Computed values

r²SCAN predicts that tetragonal Mn$_4$Zn$_5$Ga (P4/m) has a shear modulus G of 53 GPa and a Young's modulus of 133 GPa.
r2SCAN+U predicts that triclinic Mn2FeMoO6 (P1, no. 1) has a shear modulus G of 62 GPa and a Young's modulus of 165 GPa.
r2SCAN+U predicts that rhombohedral La$_2$CuAlO$_6$ (R$\bar{3}$) has a shear modulus G of 83 GPa and a Young's modulus of 217 GPa.
r²SCAN gives Ga4As3N (P-43m) a shear modulus G of 52 GPa and a Young's modulus of 131 GPa.
r2SCAN+U gives monoclinic LiFeV$_2$O$_7$ (Cc) a shear modulus G of 31 GPa and a Young's modulus of 75 GPa.
r²SCAN gives Ni2Pd4Cu3 (I4/mmm) a shear modulus G of 51 GPa and a Young's modulus of 140 GPa.
r²SCAN predicts that Y2Cu2S3 (R-3m) has a shear modulus G of 27 GPa and a Young's modulus of 75 GPa.
r²SCAN gives tetragonal NdMn$_2$Si$_2$ (I4/mmm) a shear modulus G of 69 GPa and a Young's modulus of 165 GPa.
r2SCAN+D4 predicts that trigonal GeSb$_4$Te$_4$ (P$\bar{3}$m1) has a shear modulus G of 23 GPa and a Young's modulus of 56 GPa.
r2SCAN+D4 gives W26S53 (Cm) a shear modulus G of 32 GPa and a Young's modulus of 79 GPa.
r2SCAN+U gives trigonal Li$_3$MnNb$_3$O$_7$ (P3m1) a shear modulus G of 82 GPa and a Young's modulus of 210 GPa.
r²SCAN gives CdI2-type nickel dioxide a shear modulus G of 43 GPa and a Young's modulus of 106 GPa.
r²SCAN predicts that tetragonal NaBaV$_2$O$_5$ (P4/mmm) has a shear modulus G of 68 GPa and a Young's modulus of 170 GPa.
r2SCAN+U gives triclinic Ni$_3$Cr$_4$NbO$_{12}$ (P1) a shear modulus G of 97 GPa and a Young's modulus of 251 GPa.
r2SCAN+U predicts that triclinic Mn$_2$FeWO$_6$ (P1) has a shear modulus G of 48 GPa and a Young's modulus of 129 GPa.
r²SCAN gives rhombohedral MnCo$_2$Al$_4$ (R$\bar{3}$m) a shear modulus G of 91 GPa and a Young's modulus of 226 GPa.
r²SCAN gives hexagonal Y$_3$VC$_2$N$_2$ (P6$_3$/mmc) a shear modulus G of 127 GPa and a Young's modulus of 307 GPa.
r²SCAN gives cubic Ti$_2$Co$_3$CuAl$_2$ (Pn$\bar{3}$m) a shear modulus G of 99 GPa and a Young's modulus of 245 GPa.
r²SCAN gives Er2MoO5 (P42/m) a shear modulus G of 44 GPa and a Young's modulus of 122 GPa.
r²SCAN gives cubic Cu$_6$ThO$_8$ (Fm$\bar{3}$m) a shear modulus G of 41 GPa and a Young's modulus of 111 GPa.
r²SCAN predicts that tetragonal BaSr$_2$Tc$_2$O$_7$ (I4/mmm) has a shear modulus G of 84 GPa and a Young's modulus of 214 GPa.
r²SCAN predicts that trigonal FePt$_2$Cr$_2$Te$_4$ (P3m1) has a shear modulus G of 12 GPa and a Young's modulus of 31 GPa.
r2SCAN+rVV10 predicts that Fr2BiH (I4mm) has a shear modulus G of 3 GPa and a Young's modulus of 7 GPa.
r2SCAN+U gives tetragonal Ca$_3$Co$_3$Fe$_2$O$_{12}$ (I4$_1$/acd) a shear modulus G of 70 GPa and a Young's modulus of 179 GPa.
r2SCAN+rVV10 gives cubic AgSn$_4$As$_3$ (P$\bar{4}$3m) a shear modulus G of 8 GPa and a Young's modulus of 23 GPa.
r2SCAN+U predicts that orthorhombic V$_3$O$_4$F$_2$ (Pmn2$_1$) has a shear modulus G of 88 GPa and a Young's modulus of 229 GPa.
r²SCAN predicts that tetragonal GaTiPN$_4$ (I$\bar{4}$) has a shear modulus G of 65 GPa and a Young's modulus of 171 GPa.
r2SCAN+rVV10 predicts that tetragonal Ba$_4$As$_2$Te (P$\bar{4}$) has a shear modulus G of 20 GPa and a Young's modulus of 50 GPa.
r²SCAN gives monoclinic ScTi$_3$Mn$_8$ (Cm) a shear modulus G of 78 GPa and a Young's modulus of 173 GPa.
r²SCAN gives CaSi10N14 (P3m1) a shear modulus G of 150 GPa and a Young's modulus of 370 GPa.
r2SCAN+rVV10 gives triclinic Hg$_3$As$_4$O$_{12}$Br$_2$ (P$\bar{1}$) a shear modulus G of 28.6 GPa and a Young's modulus of 77.4 GPa.
r²SCAN predicts that tetragonal Ni$_3$Pd$_5$Ag (I4mm) has a shear modulus G of 58 GPa and a Young's modulus of 156 GPa.